Task: estimate the LAK on r²SCAN geometries result for an O atom (bonded to 2 In, 1 Ga and 1 Zn; 3.96 Å from the defect) at an O vacancy holding one H (charge +1; as H on metal; the missing O was bonded to 3 In and 1 Zn; nearest metals Zn at 2.0 Å, In at 2.0 Å, In at 2.7 Å, In at 3.1 Å and Ga at 3.3 Å) in a-InGaZnO₄ (cooling rate 3 K/ps) (remark: such values missed their lab check; a learned potential made the glass).
Answer: ¹⁷O quadrupole coupling C_Q (eQV_zz/h) 4.32 MHz